DFT results

Calculations on Ag4CaMgSe8 (I-4, no. 82) with HSE06 yield an isotropic shear modulus μ (Hill approximation) of 11.89 GPa, a VRH Young's modulus of 32.81 GPa, a highest zone-center phonon frequency of the computed cell of 241.8 cm⁻¹, a Hill-averaged Poisson ratio of 0.379, a speed of sound (longitudinal, polycrystalline) of 3.290 km/s and a transverse wave speed c_T in a polycrystalline solid of 1.450 km/s. With SevenNet-l3i5+D3(BJ) (machine-learned potential), we obtain for Br6Ca2Cd (C2/m, no. 12) an isotropic shear modulus μ (Hill approximation) of 7.58 GPa, a VRH Young's modulus of 19.45 GPa, a highest zone-center phonon frequency of the computed cell of 223.5 cm⁻¹ and a Hill-averaged Poisson ratio of 0.283.